Tc on Ga's site in InGaZnO4 (P2/m) (Ga and Zn ordered in rows, charge +3, spin 1/2, about Cs symmetry, nucleus: Zn with 4 O at 1.91 to 2.07 Å, 3.34 Å from the atom with the most spin, mean of 2 alike) was studied in PBEsol on HSE06 geometries (remark: the isotropic part lacks core polarization), where its isotropic hyperfine coupling constant of ⁶⁷Zn equals 1.93 MHz and its axial component (A∥ − A_iso)/2 of the ⁶⁷Zn hyperfine tensor equals 0.13 MHz.